DFT results

| Formula | Space group | Theory | DOS near E_F (about ±0.2 eV) [states/eV per atom] |
|---|---|---|---|
| Al1 As3 Ga4 N2 | R3m | r2SCAN+D4 | 0.063 |
| HfPdNiAl | P-6m2 | r2SCAN | 0.557 |